Task: estimate the hybrid DFT (HSE06) result for TiCrIr6 in P-6m2 (remark: without LO-TO splitting).
Answer: highest zone-center phonon frequency 276 cm-1

Q: What does MACE-MPA-0 (machine-learned potential) give for Hf2MoIn in P4/mmm (remark: without LO-TO splitting)?
A: The highest zone-center phonon frequency is 164 cm-1.

Task: estimate the rev-vdW-DF2 result for SiH8 in I-4m2 (at 1 gigapascals) (remark: without LO-TO splitting).
Answer: highest zone-center phonon frequency 4284 cm-1

Q: What does PET-OMat-S (machine-learned potential) give for LaCoGeN in P4/nmm (remark: without LO-TO splitting)?
A: The highest zone-center phonon frequency is 568 cm-1.

Q: What does PET-MAD-S 1.6 (machine-learned potential) give for In4B3P7 in Imm2 (remark: without LO-TO splitting)?
A: The highest zone-center phonon frequency is 649 cm-1.

Q: What does HSEsol give for HfTa2Zn3 in P4/mmm (remark: without LO-TO splitting)?
A: The highest zone-center phonon frequency is 223 cm-1.

Q: What does DFT (PBEsol) give for MgHf4N5 in Immm (remark: without LO-TO splitting)?
A: The highest zone-center phonon frequency is 564 cm-1.

Task: estimate the PET-OMAD-S (machine-learned potential) result for Ga3AlPSb3 in R3m (remark: without LO-TO splitting).
Answer: highest zone-center phonon frequency 409 cm-1

Task: estimate the DFT (PBEsol) result for Ca2NiGa3Al4 in P-4m2 (remark: without LO-TO splitting).
Answer: highest zone-center phonon frequency 344 cm-1

Task: estimate the DFT (PBEsol) result for NbWMo2 in Fm-3m (remark: without LO-TO splitting).
Answer: highest zone-center phonon frequency 251 cm-1

Task: estimate the DFT (PBEsol) result for PdAuIn2 in P-3m1 (remark: without LO-TO splitting).
Answer: highest zone-center phonon frequency 196 cm-1

Task: estimate the N12 result for MgCu2GeSe4 in I-42m (remark: without LO-TO splitting).
Answer: highest zone-center phonon frequency 285 cm-1

Q: What does MACE-MPA-0 (machine-learned potential) give for Mn2AgSnS4 in I-4 (remark: without LO-TO splitting)?
A: The highest zone-center phonon frequency is 265 cm-1.

Task: estimate the PET-MAD-S 1.6 (machine-learned potential) result for NbVS5 in P4/nmm (remark: without LO-TO splitting).
Answer: highest zone-center phonon frequency 522 cm-1

Task: estimate the PET-OMat-S (machine-learned potential) result for TiCu2Al in P4/mmm (remark: without LO-TO splitting).
Answer: highest zone-center phonon frequency 277 cm-1

Task: estimate the PET-OMAD-S (machine-learned potential) result for Y4SnWS2 in P2/m (remark: without LO-TO splitting).
Answer: highest zone-center phonon frequency 315 cm-1

Q: What does MACE-MPA-0 (machine-learned potential) give for IrCo2Ni2Si10 in R3m (remark: without LO-TO splitting)?
A: The highest zone-center phonon frequency is 359 cm-1.

Q: What does SevenNet-0+D3(BJ) (machine-learned potential) give for SrYF5 in P4/mmm (remark: without LO-TO splitting)?
A: The highest zone-center phonon frequency is 419 cm-1.

Task: estimate the SevenNet-0 (machine-learned potential) result for CaMg2AgSi in I4mm (remark: without LO-TO splitting).
Answer: highest zone-center phonon frequency 262 cm-1

Task: estimate the PET-MAD-S 1.6 (machine-learned potential) result for K2PbBr4 in C2/m (remark: without LO-TO splitting).
Answer: highest zone-center phonon frequency 141 cm-1

Task: estimate the PET-OMat-S (machine-learned potential) result for TiW2TaC4 in P2/m (remark: without LO-TO splitting).
Answer: highest zone-center phonon frequency 705 cm-1

Q: What does SevenNet-0 (machine-learned potential) give for Ti2V3Mo in R-3m (remark: doubtful: it relaxed to a cell whose proportions differ from the given one's by over 8%; without LO-TO splitting)?
A: The highest zone-center phonon frequency is 197 cm-1.

Q: What does DFT (PBEsol) give for Hf2RuAl3 in P6_3/mmc (remark: without LO-TO splitting)?
A: The highest zone-center phonon frequency is 497 cm-1.

Task: estimate the PET-OMat-S+D3(BJ) (machine-learned potential) result for AuGaBrI3 in P1 (remark: without LO-TO splitting).
Answer: highest zone-center phonon frequency 256 cm-1

Q: What does DFT (r2SCAN) give for Ni2Cu2Sn3 in Amm2 (remark: without LO-TO splitting)?
A: The highest zone-center phonon frequency is 225 cm-1.

Q: What does DFT (PBEsol) give for Zr4Ti2VBi in Amm2 (remark: without LO-TO splitting)?
A: The highest zone-center phonon frequency is 246 cm-1.

Task: estimate the DFT (PBEsol) result for Y2ScGaN4 in Cmmm (remark: without LO-TO splitting).
Answer: highest zone-center phonon frequency 640 cm-1

Q: What does PET-OMat-S (machine-learned potential) give for Mn3Au5 in P4/mmm (remark: without LO-TO splitting)?
A: The highest zone-center phonon frequency is 184 cm-1.

Task: estimate the PET-OMat-S (machine-learned potential) result for NiGaSe2 in P-4m2 (remark: without LO-TO splitting).
Answer: highest zone-center phonon frequency 243 cm-1